orthorhombic ZrTi$_7$Si$_8$ (Pmmm) was studied in PET-OMAD-S (machine-learned potential), where its ΔH$_f$ equals -0.61 eV/atom.
Within PBE, LaCrO2S (P4/mmm) (on the lattice of LaTiO2S) is found to have a computed energy band gap of 0.00 eV.